C1 Si5 [C222], biaxial ε_∥ = +1.5%, (010) plane / r2SCAN / a-axis lattice constant 5.136 Å / lattice parameter b 14.98 Å / c 5.193 Å / mass density 2.534 g/cm3 / mean nearest-neighbor separation 2.115 Å / d_min(Si–first shell) 2.009 Å
Sn2SeTe [Cm], +1% uniaxial strain along [100] / r2SCAN+rVV10 / a-axis lattice constant 12.09 Å / lattice parameter b 4.320 Å / c 4.630 Å / mass density 6.098 g/cm3 / mean nearest-neighbor separation 2.805 Å / d_min(Te–first shell) 2.976 Å
WCo2 [C2/m], at 3 GPa / r2SCAN / a-axis lattice constant 8.066 Å / lattice parameter b 3.574 Å / c 5.127 Å / mass density 14.20 g/cm3 / mean nearest-neighbor separation 2.483 Å / d_min(W–first shell) 2.460 Å
Ni5Ag3In4 [P3m1] / r2SCAN / a-axis lattice constant 4.394 Å / c 11.09 Å / mass density 9.638 g/cm3 / mean nearest-neighbor separation 2.642 Å